Calculated properties

InGaZnO₄ with an amorphous structure, O atom (bonded to 2 In and 1 Ga; to 3 In and 1 Ga without the defect; 2.89 Å from the defect) at an O vacancy holding one H (charge -1; as H on metal; the missing O was bonded to 1 In, 2 Ga and 1 Zn; nearest metals Ga at 2.0 Å, Zn at 2.0 Å, Ga at 2.2 Å, In at 2.4 Å and Zn at 3.3 Å) by r²SCAN (remark: not checked against measurements; a learned potential made the glass; it may ionize in a larger cell; metals trap two of the electrons, and in HSE06 such forms are almost never as stable as charge +1; without the cell's charged background, about 0.2 eV higher per unit of positive charge; with the core hole its sign may differ) -> initial-state ΔBE(O 1s) vs. the O mean in the defect-free film -0.18 eV, O 1s BE shift (initial state only, same atom, defective minus pristine) -0.22 eV